crystal & case & method & remark & mean ICOHP of the intact O–Hf back bonds before modification, for surface O bonded to 1 H of the added atoms [eV] & post-modification mean ICOHP of surviving back bonds to Hf at surface O bonded to 1 added H [eV] \\
\hline
aminated monoclinic HfO2(001) slab (bridging NH2: 3.8 nm⁻², bridging OH: 3.8 nm⁻²) with 7.6 HCl nm⁻² adsorbed & periodic surface cell, 1.05 nm² in area & r2SCAN+rVV10 & a rebuilt layer, which a real surface needn't reach; from a provisional projection; the starting surface has a lower form & -6.40 & -4.27 \\